Calculated properties

| crystal | space group | method | Hill-averaged shear modulus G_H [GPa] | isotropic Young's modulus in the Voigt–Reuss–Hill (VRH) scheme [GPa] | elastic stiffness c11 [GPa] | elastic stiffness c12 [GPa] | elastic stiffness c13 [GPa] | elastic stiffness c33 [GPa] |
|---|---|---|---|---|---|---|---|---|
| Cd₃HgS₂Te₂ | R3m | Stillinger-Weber (force field) | 23.58 | 60.86 | 77.03 | 30.61 | 32.32 | 92.92 |